Computed values

Ba(OH)I (Pnma), I on O's site
functional: r2SCAN+rVV10 with HSE06 band edges
zero-phonon line for electron capture in charge state 0: 2.47 eV
lattice reorganization energy λ (e⁻ capture, initial q = 0): 1.18 eV
mean energy of the phonons coupled to electron capture by a center of charge 0: 91 meV
classical barrier for electron capture by multiphonon emission at a center of charge 0: 0.36 eV
photoluminescence peak energy for radiative recombination of a conduction-band electron with the defect in charge state 0: 1.30 eV
free-to-bound emission linewidth at room temperature (electron capture in charge state 0): 0.79 eV

CsTmZnSe$_3$ (Cmcm), Ni-for-Zn substitution ($\mathrm{Ni_{Zn}}$)
functional: r2SCAN+rVV10 with HSE06 band edges
zero-phonon line for electron capture in charge state 0: 1.55 eV
lattice reorganization energy λ (e⁻ capture, initial q = 0): 0.40 eV
mean energy of the phonons coupled to electron capture by a center of charge 0: 18 meV
Huang–Rhys factor S (lower bound, electron capture, q = 0): 21.9
classical barrier for electron capture by multiphonon emission at a center of charge 0: 0.83 eV
photoluminescence peak energy for radiative recombination of a conduction-band electron with the defect in charge state 0: 1.15 eV

LaPdSbO6 (P312), Si on Sb's site
functional: r2SCAN with HSE06 band edges
remark: further charges may be stable
zero-phonon line for electron capture in charge state 0: 2.31 eV
lattice reorganization energy λ (e⁻ capture, initial q = 0): 0.42 eV
mean energy of the phonons coupled to electron capture by a center of charge 0: 59 meV
Huang–Rhys factor S (lower bound, electron capture, q = 0): 7.0
classical barrier for electron capture by multiphonon emission at a center of charge 0: 2.14 eV
photoluminescence peak energy for radiative recombination of a conduction-band electron with the defect in charge state 0: 1.89 eV

InGa$_3$N$_4$ (Cm), N antisite on the In site ($\mathrm{N_{In}}$)
functional: r2SCAN with HSE06 band edges
ZPL energy for hole capture by the 0 charge state: 1.74 eV
d$_{FC}$ (hole capture, initial charge state 0): 0.40 eV
average phonon energy for hole capture in charge state 0: 55 meV
Huang–Rhys factor S (lower bound, hole capture, q = 0): 7.3
classical hole capture barrier from the configuration coordinate diagram (initial charge 0): 1.11 eV
E$_{em}$ (radiative h⁺ capture, initial charge 0): 1.34 eV

Cu2SiSeS2 (Imm2), F on Se's site
functional: r2SCAN with HSE06 band edges
ZPL energy for hole capture by the 0 charge state: 0.89 eV
d$_{FC}$ (hole capture, initial charge state 0): 0.17 eV
average phonon energy for hole capture in charge state 0: 29 meV
Huang–Rhys factor S (lower bound, hole capture, q = 0): 5.9
classical hole capture barrier from the configuration coordinate diagram (initial charge 0): 0.77 eV
E$_{em}$ (radiative h⁺ capture, initial charge 0): 0.72 eV

calcium oxalate (Pmna), F-for-O substitution ($\mathrm{F_{O}}$), 4h site at (0, 0.47, 0.18)
functional: r2SCAN with HSE06 band edges
ZPL energy for hole capture by the 0 charge state: 2.67 eV
d$_{FC}$ (hole capture, initial charge state 0): 1.25 eV
average phonon energy for hole capture in charge state 0: 146 meV
Huang–Rhys factor S (lower bound, hole capture, q = 0): 8.6
classical hole capture barrier from the configuration coordinate diagram (initial charge 0): 0.41 eV
E$_{em}$ (radiative h⁺ capture, initial charge 0): 1.43 eV

BaAgScSe$_3$ (P2$_1$/m), Se monovacancy ($\mathrm{V_{Se}}$), 2e (0.73, 0.25, 0.95)
functional: r2SCAN+rVV10 with HSE06 band edges
remark: further charges may be stable
zero-phonon line for electron capture in charge state +2: 1.04 eV
lattice reorganization energy λ (e⁻ capture, initial q = +2): 0.50 eV
mean energy of the phonons coupled to electron capture by a center of charge +2: 14 meV
Huang–Rhys factor S (lower bound, electron capture, q = +2): 36.8
classical barrier for electron capture by multiphonon emission at a center of charge +2: 0.14 eV
photoluminescence peak energy for radiative recombination of a conduction-band electron with the defect in charge state +2: 0.54 eV

Zn$_3$In$_2$Se$_6$ (R3), Se antisite on the In site ($\mathrm{Se_{In}}$), at (0, 0, 0.16), Wyckoff 3a
functional: r2SCAN+rVV10 with HSE06 band edges
ZPL energy for hole capture by the -1 charge state: 1.05 eV
d$_{FC}$ (hole capture, initial charge state -1): 0.34 eV
average phonon energy for hole capture in charge state -1: 17 meV
classical hole capture barrier from the configuration coordinate diagram (initial charge -1): 0.37 eV
E$_{em}$ (radiative h⁺ capture, initial charge -1): 0.71 eV
emission FWHM at room temperature for hole capture in charge state -1: 0.32 eV